Compound & System & Functional & Result \\
\hline
first intermediate in the aqueous cleavage of the Si-O bond of SiF2-O in the ring SiF2O(SiH2O)2 (a cluster model of strained SiO2) by H3PO4 & 3 further explicit waters, etchant at 1 mol/L, associative path; at this point: adduct & B3LYP-D4/C-PCM & Si-O distance (bond to the leaving group) 1.752 Å \\
intermediate IM2 in the attack of HF on Si(OSiH3)(OH)2-OSiH3 (a molecular model of SiO2) leading to Si–O cleavage in water & 4 further explicit waters, etchant at 1 mol/L, associative path; at this point: adduct & B3LYP-D4/C-PCM & Si-O distance (bond to the leaving group) 1.653 Å; Si-F distance (new bond) 1.692 Å; angle between the new bond and the bond to the leaving group 94 degrees \\
intermediate in the aqueous cleavage of the Si-O bond of SiH-O at a corner of the cage Si4O6, whose other corners bear H (a cluster model of hydrogen silsesquioxane) by H3PO4 & 3 further explicit waters, etchant at 1 mol/L, associative path; at this point: adduct & B3LYP-D4/C-PCM & Si-O distance (bond to the leaving group) 1.715 Å \\
second transition state in the aqueous cleavage of the Si-O bond of SiH-O at a corner of the cage Si4O6, whose other corners bear H (a cluster model of hydrogen silsesquioxane) by HF & 3 further explicit waters, etchant at 1 mol/L, associative path; at this point: Si-O breaks and 2 H transfers & B3LYP-D4/C-PCM & Si-O distance (bond to the leaving group) 1.896 Å; magnitude of the imaginary frequency 460 cm-1 \\
second intermediate in the aqueous cleavage of the Si-O bond of SiF3-OAs(OH)2 (a cluster model of arsenic-doped oxide) by OH⁻ & 3 further explicit waters, etchant at 1 mol/L, associative path; at this point: adduct & B3LYP-D4/C-PCM & Si-O distance (bond to the leaving group) 1.757 Å \\
the intermediate in the aqueous cleavage of the Si-O bond of Si(OH)3-OH by H2PO4⁻ & 3 further explicit waters, etchant at 1 mol/L, associative path; at this point: adduct & B3LYP-D4/C-PCM & Si-O distance (bond to the leaving group) 1.970 Å \\
the second intermediate in the aqueous cleavage of the Si-O bond of SiF3-OSi(NH2)3 (a cluster model of silicon oxynitride) by water (helped by H3PO4) & 3 further explicit waters, etchant at 1 mol/L, associative path; at this point: adduct & B3LYP-D4/C-PCM & Si-O distance (bond to the leaving group) 1.748 Å \\
the first transition state in the aqueous cleavage of the Si-O bond of Si(OSiH3)2(OH)-OSiH3 (a cluster model of SiO2) by NH3 & 3 further explicit waters, etchant at 1 mol/L, associative path; at this point: Si-N forms & B3LYP-D4/C-PCM & Si-O distance (bond to the leaving group) 1.633 Å; magnitude of the imaginary frequency 143 cm-1; Si-N distance (forming bond) 2.514 Å; angle between the forming bond and the bond to the leaving group 83 degrees \\
third intermediate in the aqueous cleavage of the Si-O bond of SiF3-OSi(OH)3 (a cluster model of SiO2) by H2SO4 & 3 further explicit waters, etchant at 1 mol/L, its parts already together, associative path; at this point: adduct & B3LYP-D4/C-PCM & Si-O distance (bond to the leaving group) 1.968 Å \\
gaseous Si(OMe)3(OSiH3) & - & PBE0-D3(BJ) & Si-O distance (centre to ligand) 1.622 Å; intrinsic atomic orbital charge on the central Si 1.83 e; Bader charge on the central Si 3.28 e \\
first transition state in the aqueous cleavage of the Si-O bond of Si(OSiH3)2(CH3)-OSiH3 (a cluster model of a low-k organosilicate) by HF & 3 further explicit waters, etchant at 1 mol/L, associative path; at this point: Si-F forms and 2 H transfers & B3LYP-D4/C-PCM & Si-O distance (bond to the leaving group) 1.698 Å; magnitude of the imaginary frequency 469 cm-1; Si-F distance (forming bond) 1.872 Å; angle between the forming bond and the bond to the leaving group 86 degrees \\
fourth transition state in the aqueous cleavage of the Si-O bond of SiF3-OSi(OH)3 (a cluster model of SiO2) by H3PO4 with H3O⁺ & 3 further explicit waters, etchant at 1 mol/L, its parts already together, associative path; at this point: Si-O breaks & B3LYP-D4/C-PCM & Si-O distance (bond to the leaving group) 3.023 Å; magnitude of the imaginary frequency 44 cm-1 \\